DFT results

Task: estimate the r2SCAN meta-GGA result for Au5Cu5Ca2 in Pmmm.
Answer: states at the Fermi level per eV per atom of its element (Ca 3d) 0.32, states at the Fermi level per eV per atom of its element (Cu 3d) 0.12 and states at the Fermi level per eV per atom of its element (Au 5d) 0.069

Task: estimate the HSE06 hybrid DFT result for pyrochlore Ta2Sn2O7.
Answer: theoretical least direct gap 2.46 eV, theoretical band gap with spin-orbit coupling 2.26 eV and theoretical least direct gap with spin-orbit coupling 2.30 eV

Task: estimate the r2SCAN meta-GGA result for Ga5CuY2 in I4mm.
Answer: states at the Fermi level per eV per atom of its element (Y 4d) 0.35, states at the Fermi level per eV per atom of its element (Cu 3d) 0.054, states at the Fermi level per eV per atom of its element (Ga 4s) 0.026 and states at the Fermi level per eV per atom of its element (Ga 4p) 0.17

Task: estimate the r2SCAN meta-GGA result for suolunite (Ca2Si2O5(OH)2·H2O).
Answer: mean Bader charge (Ca) 1.65 e, mean Bader charge (H) 0.64 e, mean Bader charge (Si) 3.31 e and mean Bader charge (O) -1.56 e

Q: What does r2SCAN meta-GGA give for Ag2Yb in Imma?
A: The theoretical band gap is 0.00 eV.

Task: estimate the r2SCAN meta-GGA result for Au4Si in Im-3m.
Answer: plasmonic quality −ε1/ε2 at 633 nm 0.35, sunlight absorbed by an opaque piece 33 %, daylight through a 10 nm film 18 % and mean interband ε2 from 800 to 2500 nm 65

Q: What does r2SCAN+rVV10 give for C14H14Cu2I2N4 in C2/c?
A: The energy above hull is 231 meV/atom, the cohesive energy is 4.77 eV/atom, the density is 2.42 g/cm³ and the formation energy with spin-orbit coupling is -0.015 eV/atom.

Q: What does r2SCAN meta-GGA give for SnPtMg2La in I4mm?
A: The absorption of a small sphere in water (400 to 700 nm) is 21 μm²/μm³ and the absorption of a small sphere in water (700 to 1350 nm) is 4.7 μm²/μm³.

Q: What does r2SCAN meta-GGA give for 193Ir Mössbauer spectroscopy of In4IrMg in Pmma?
A: The isomer shift against Ir metal (Ir) is -0.45 mm/s.

Q: What does HSE06 hybrid DFT give for K3Mn2I2Cl5 in I4/mmm?
A: The theoretical least direct gap is 4.94 eV and the theoretical band gap with spin-orbit coupling is 4.66 eV.

Q: What does r2SCAN shifted to the HSE06 gap give for potassium dititanate in C2/m?
A: The onset of direct absorption at 1 per μm is 5.10 eV, the theoretical onset above band gap is 0.05 eV, the onset of direct absorption at 10 per μm is 5.46 eV, the direct absorption at 589 nm is 0.00 per μm and the efficiency of an ideal solar cell 0.5 μm thick by direct absorption is 0.0 %.

Q: What does r2SCAN meta-GGA give for YMg2 in Fd-3m?
A: The plasma frequency is 3.77 eV, the rms Fermi velocity is 3.73 ×10⁵ m/s and the resistivity times mean free path is 13.6 ×10⁻¹⁶ Ω m².

Task: estimate the r2SCAN meta-GGA result for ZnRh2B in R3m.
Answer: mean Bader charge (Rh) -0.28 e, mean Bader charge (Zn) 0.36 e and mean Bader charge (B) 0.20 e

Q: What does r2SCAN meta-GGA give for Mg3Ag2Ga2 in Immm?
A: The colour CIELAB (L*) is 90, the colour CIELAB (a*) is -1, the colour CIELAB (b*) is 0.00 and the colour CIELAB (C*) is 1.

Q: What does r2SCAN meta-GGA give for AlPt2HfLa in I-4m2?
A: The absorption of a small sphere in water (400 to 700 nm) is 20 μm²/μm³ and the absorption of a small sphere in water (700 to 1350 nm) is 5.4 μm²/μm³.

Task: estimate the r2SCAN+U result for KNaMoF6 in P-31c.
Answer: other spins edge below the valence band top 3.08 eV and other spins edge above the conduction band bottom 1.07 eV

Task: estimate the r2SCAN meta-GGA result for TiNiSi-type PtTiGe.
Answer: colour CIELAB (L*) 77, colour CIELAB (a*) 0.00, colour CIELAB (b*) 3 and colour CIELAB (C*) 3

Task: estimate the r2SCAN meta-GGA result for Ag2Sr4O in I4/mmm.
Answer: interband ε2 (0.5 eV) 32, interband ε2 (0.75 eV) 23, interband ε2 (1 eV) 23, interband ε2 (1.25 eV) 25, interband ε2 (1.5 eV) 10 and interband ε2 (2 eV) 4.8

Q: What does r2SCAN meta-GGA give for V4Cr2Ga3N3 in C2/c?
A: The nearest neighbours (V–N) is 1.98 Å, the nearest neighbours (Cr–N) is 2.04 Å and the nearest neighbours (Cr–Ga) is 2.64 Å.

Q: What does r2SCAN meta-GGA give for Ga5RuSc6 in Cmmm?
A: The reflectance (450 nm) is 53 %, the reflectance (550 nm) is 54 %, the reflectance (633 nm) is 57 % and the reflectance (650 nm) is 58 %.

Task: estimate the r2SCAN meta-GGA result for Ti4CBi2 in I4/mmm.
Answer: plasma frequency 1.32 eV, rms Fermi velocity 1.87 ×10⁵ m/s, resistivity times mean free path 59.6 ×10⁻¹⁶ Ω m², lowest plasma frequency 1.21 eV, highest plasma frequency 1.51 eV and resistivity times mean free path along best axis 49.4 ×10⁻¹⁶ Ω m²

Q: What does r2SCAN meta-GGA give for SnZnLaCa in F-43m?
A: The permittivity at 633 nm (ε1) is 8.0 and the permittivity at 633 nm (ε2) is 15.

Q: What does r2SCAN meta-GGA give for AuPdFe2 in P4/mmm?
A: The absorption of a small sphere in water (400 to 700 nm) is 20 μm²/μm³ and the absorption of a small sphere in water (700 to 1350 nm) is 4.2 μm²/μm³.

Task: estimate the r2SCAN meta-GGA result for SnAg3Ba4 in Pmm2.
Answer: mean Bader basin volume (Ba) 34.1 Å³, mean Bader basin volume (Ag) 39.2 Å³ and mean Bader basin volume (Sn) 45.8 Å³